1. Sn4Pd6Ca (P-6m2), 119Sn Mössbauer spectrum: r²SCAN average isomer shift relative to CaSnO3 or SnO2 1.76 mm/s
2. MoPt6Cu (P4/mmm): r²SCAN density of states at the Fermi level with spin-orbit coupling 0.74 per eV per atom
3. C16H12AgClN2O4S (P-1): r2SCAN+rVV10 V/N 10.8 Å³ per atom
4. Sc4IrAl (F-43m): r²SCAN average Bader volume per Sc atom 14.5 Å^3, average Bader volume per Ir atom 36.1 Å^3, average Bader volume per Al atom 30.7 Å^3
5. CaSn2Br6 (C2/m): r2SCAN + spin-orbit coupling valence-band spin splitting Δv 0.00 meV, coefficient α of the SOC-induced valence-band spin splitting 0.00 eV Å, conduction-band spin splitting Δc 0.00 meV, linear spin-splitting coefficient of the conduction band 0.00 eV Å
6. Zr2Ge (I4/mmm): r²SCAN average Bader charge of Zr 0.96 e, average Bader charge of Ge -1.92 e
7. RuPdZnGa (Pmmm): r²SCAN enthalpy of formation -0.45 eV atom⁻¹
8. Pb6Ba2Li (Fm-3m): r²SCAN density of electronic states at εF 0.30 per eV per atom
9. Ca2Sr9Ba (P4/mmm): r²SCAN unscreened plasma frequency 2.41 eV, RMS Fermi velocity 4.13 ×10⁵ m/s, bulk resistivity × electron mean free path 37.4 ×10⁻¹⁶ Ω m², lowest free-carrier plasma energy 2.12 eV, largest principal plasma frequency 2.55 eV, figure of merit ρλ along the optimal transport axis 33.8 ×10⁻¹⁶ Ω m²
10. Ti2Cr2LaCa3O12 (P1): r2SCAN+U Néel temperature 112 K, mean-field transition temperature TMF 169 K, Curie-Weiss temperature θCW 65 K, magnon energy bandwidth 75 meV, maximum magnon velocity 8.9 km s⁻¹, minimum spin-wave velocity 5.8 km s⁻¹
11. Rb4K2Fe2O5 (C2/m): r2SCAN+U energy above hull (E_hull) 0.0 meV atom⁻¹, mass density 3.65 g/cm3
12. AlZnON (Pmc21): HSE06 calculated band gap 2.51 eV
13. La8Ir3AsTe4 (R-3m): r2SCAN+rVV10 nearest-neighbour La–Ir distance 2.93 Å, nearest-neighbour La–As distance 3.03 Å, nearest-neighbour La–Te distance 3.25 Å
14. NiRhSn2 (Pnnm): r²SCAN ρλ figure of merit along the worst transport axis 20.9 ×10⁻¹⁶ Ω m²
15. NaZnMoO4(OH) (Pnma): r²SCAN electron mass parallel to the a-axis 2.4 m_0, effective electron mass in the c direction 2.6 m_0, electron effective mass me* along the b direction 2.6 m_0
16. C10H4O2S2 (P21/c): r2SCAN+rVV10 electron density-of-states effective mass 4.2 m_0, electron effective density of states (Nc) at room temperature 2.1e+20 cm⁻³, energy offset of the second conduction band from the first 0.00 eV, hole effective mass mh* 3.5 m_0, valence-band density-of-states effective mass 4.8 m_0, effective density of states at the valence band edge at room temperature 2.6e+20 cm⁻³
17. Al2Ni6Er3 (Im-3m): r²SCAN V/N 15.5 Å³ per atom
18. OsLa2NaO6 (P21/c): r2SCAN shifted to the HSE06 gap refractive index along the c axis at 589 nm 2.18, index of refraction at 589 nm along a principal axis tilted 38° from a 2.23, refractive index at 589 nm in a direction 19° from the b axis 2.29
19. CuRhO2 (P63/mmc): r2SCAN + spin-orbit coupling valence-band spin splitting Δv 0.00 meV, coefficient α of the SOC-induced valence-band spin splitting 0.00 eV Å, conduction-band spin splitting Δc 0.00 meV, linear spin-splitting coefficient of the conduction band 0.00 eV Å
20. Ca3Ga4O9 (Cmm2): r²SCAN a-axis hole effective mass 2.4 m_0, hole mass parallel to the c-axis 12 m_0
21. ZnCuNb (I4mm): r²SCAN λ_dip (reflectance) 600 nm, R at the reflectance dip 38 %
22. CrFeTe4 (P2/m): r2SCAN+rVV10 nearest-neighbour Fe–Te distance 2.63 Å, nearest-neighbour Cr–Te distance 2.68 Å
23. FeRbBr3 (C2/c): r2SCAN+U+rVV10 net spin moment 0.00 Bohr magnetons per atom
24. PaCrLi4O6 (C2): r2SCAN+U calculated direct band gap 3.07 eV, calculated Eg^SOC 2.94 eV
25. Ca4Rh7Sb6 (Im-3m): r²SCAN unscreened Drude plasma energy 2.28 eV, lowest-energy plasmon 14.87 eV, plasmonic figure of merit −ε′/ε″ at 633 nm 0.08, percentage of solar radiation absorbed by an opaque slab 44 %, T_vis of a 10 nm film 25 %, interband ε2 averaged over 800–2500 nm 35
26. CaSr7 (Fm-3m): r²SCAN unscreened plasma frequency 3.30 eV, RMS Fermi velocity 5.85 ×10⁵ m/s, bulk resistivity × electron mean free path 27.1 ×10⁻¹⁶ Ω m², degree of spin polarization of the current 12 %
27. InPt7Pd4 (P-1): r²SCAN enthalpy of formation -0.13 eV atom⁻¹
28. SnPd3Sb2 (P21/m): r²SCAN electron occupation of the 4d subshell per palladium atom 9.3, band center ε_4d − EF of occupied Pd states -3.41 eV, electron occupation of the 5s subshell per tin atom 1.5, band center ε_5s − EF of occupied Sn states -7.26 eV, electron occupation of the 5p subshell per tin atom 2.4, band center ε_5p − EF of occupied Sn states -3.35 eV
29. Pd2Mg4Y5 (Pbam): r²SCAN electron occupation of the 4d subshell per yttrium atom 2.3, band center ε_4d − EF of occupied Y states -1.47 eV, electron occupation of the 4d subshell per palladium atom 9.3, band center ε_4d − EF of occupied Pd states -3.54 eV
30. Al3Pd4Mn (R-3m): r²SCAN volume-normalized absorption cross section of a small nanosphere in water (400–700 nm) 32 μm²/μm³, volume-normalized absorption cross section of a small nanosphere in water (700–1350 nm) 4.1 μm²/μm³
31. C16H36Ag2N4O5 (C2): r2SCAN+rVV10 B0 14 GPa
32. YPdPtAl (P-3m1): r²SCAN shear modulus G 44.3 GPa, Young's modulus E 119 GPa, Poisson's ratio 0.34, mass density 9.27 g/cm3, bulk modulus (K) 122 GPa, A^U 0.07